Within DFT-r2SCAN, Mo₃GdBaKO₁₂ in C2, #5 (remark: the magnetic order is undecided) is found to have a largest atomic moment of 6.89 μB, a magnetisation of 0.00 T and a lead of parallel spins over the best other order of 0.0 meV per magnetic atom. MoSc₃N₄(31-1) in C2/m, #12 was studied in DFT-r2SCAN, where its ionization energy equals 2.77 eV.